DFT results

At the r2SCAN level, Cd<sub>15</sub>IrO<sub>8</sub>Te<sub>8</sub> (space group P1) shows a maximum magnetic moment on an individual atom of 0.32 μB, a saturation magnetization of 0.00 T and an energy of the lowest non-ferromagnetic order relative to the ferromagnetic state of -6 meV per magnetic atom. According to r2SCAN, Nb3MnFe8 (space group R3m) has a net spin moment of 1.68 μ_B/atom. According to r2SCAN+U, FeV2O6 (space group C2/c) has a net spin moment of 0.00 μ_B/atom. At the the study of a defect (r2SCAN, against HSE06's band edges) level, substitutional magnesium on the aluminum site (Mg<sub>Al</sub>) in InAlP<sub>2</sub> (space group P-4m2) shows a defect formation energy E<sub>f</sub> (E<sub>F</sub> at midgap, most favorable chemical potentials) of 0.24 eV. At the r2SCAN level, PrBi (space group Fm-3m) (remark: 4f levels left out) shows a calculated E<sub>g</sub> of 0.00 eV. At the r2SCAN level, Gd<sub>3</sub>N<sub>2</sub>Se (space group P-3m1) shows a V/N of 18.1 A^3/atom. At the r2SCAN+U level, B-site ordered inverse spinel NiFe<sub>2</sub>O<sub>4</sub> (space group P4<sub>1</sub>22) shows a maximum magnetic moment on an individual atom of 3.94 μB, a saturation magnetization of 0.32 T and an energy of the lowest non-ferromagnetic order relative to the ferromagnetic state of -208 meV per magnetic atom. Experiment gives NiFe2O4 (inverse spinel, Fd-3m) an ordered moment of 4.73 μB (for Fe, octahedral B site, neutron diffraction). Experiment gives NiFe2O4 (spinel, Fd-3m) a saturation magnetisation of 0.34 T (298 K). At the r2SCAN level, the (10-14) surface of Ba2CuO2Br (space group R-3m) shows an ionization energy of 3.59 eV. At the HSE06 level, CaHfSi2O7 (space group C2) shows a net spin moment of 0.00 μ_B/atom. At the PBEsol level, the (111) surface of Co7Pt (space group Fm-3m) shows a surface energy γ of 2.30 J m-2. According to r2SCAN+U, SrCu2O2 (space group I41/amd) has a rigidity modulus of 30 GPa and a Young modulus of 82 GPa. According to r2SCAN, Sr<sub>5</sub>Al<sub>10</sub>Si<sub>14</sub>O<sub>48</sub> (space group P1) has a rigidity modulus of 34 GPa and a Young modulus of 89 GPa. According to r2SCAN+rVV10, PdSnSe<sub>3</sub> (space group C2/m) has a bulk modulus B<sub>0</sub> of 27 GPa. According to r2SCAN, GdMoO<sub>4</sub>F (space group P2<sub>1</sub>/c) has an E<sub>form</sub> of -3.03 eV/atom. According to PBE0, CaTi<sub>2</sub>F<sub>10</sub> (space group P2<sub>1</sub>/m) has a calculated E<sub>g</sub> of 7.30 eV. At the r2SCAN+rVV10 level, Cs<sub>2</sub>Li<sub>2</sub>HfSe<sub>4</sub> (space group C222) shows a volumetric mass density of 4.60 g cm⁻³, a decomposition energy (negative if stable) of 16 meV/atom and a cohesive energy E<sub>c</sub> of 4.02 eV/atom. At the r2SCAN+rVV10 level, LaNi<sub>3</sub>B (space group Imma) shows a net spin moment of 0.00 μ_B/atom. According to r2SCAN, K<sub>4</sub>Zr<sub>5</sub>O<sub>12</sub> (space group P-3m1) has a rigidity modulus of 60 GPa and a Young modulus of 157 GPa. At the r2SCAN+rVV10 level, Bi2Ta3S6 (space group P63/mcm) shows a volumetric mass density of 7.78 g cm⁻³, a decomposition energy (negative if stable) of -34 meV/atom, a cohesive energy E<sub>c</sub> of 5.45 eV/atom and a density of states at the Fermi level of 0.30 per eV per atom. According to r2SCAN, a (101) slab of Fe<sub>3</sub>Co (space group P4/mmm) has a surface energy γ of 2.82 J m-2. At the PBEsol level, V<sub>5</sub>Si<sub>4</sub> (space group P4<sub>1</sub>2<sub>1</sub>2) shows a net spin moment of 0.00 μ_B/atom. At the r2SCAN with spin-orbit coupling level, InGa<sub>3</sub>Sb<sub>4</sub> (space group P-43m) shows an E<sub>inv</sub> (r2SCAN, negative for inverted bands) of -0.03 eV. At the r2SCAN+rVV10 level, the (100) surface of Rb2SbBr5 (space group I4mm) shows a surface energy γ of 0.18 J m-2. According to RPBE, the (20-1) surface of Hf2Sb3Te (space group Cm) (remark: on the Sb side of (20−1), next to Hf and Sb) has a DFT-RPBE energy of side-by-side H<sub>2</sub> dissociation products of 0.71 eV.